{"formula": "Ge3Si2C", "sg": "P3m1, #156", "case": "at 8 GPa", "xc": "SCAN", "DOS near EF (about ±0.4 eV) [states/eV per atom]": 0.121}
{"formula": "Ga2AlN2P", "sg": "P6_3mc, #186", "xc": "hybrid DFT (HSE06)", "DOS near EF (about ±0.4 eV) [states/eV per atom]": 0.035}